Simulation summary

interfacial Bi at coincident Cu(111)/Ru(0001), most stable site, 1 solute atom per 0.72 nm² of interface area, commensurate at 13:12 surface cells, rotation 16.1°, ε(Ru) = -2.7% and -2.7% by r²SCAN (remark: an idealized interface, with no sites tried inside the Ru) => shortest Bi-Ru distance from the solute 2.57 Å, shortest Bi-Cu distance from the solute 2.60 Å, Bader charge of the Bi solute 0.26 e, Voronoi volume of the Bi solute 14.3 Å³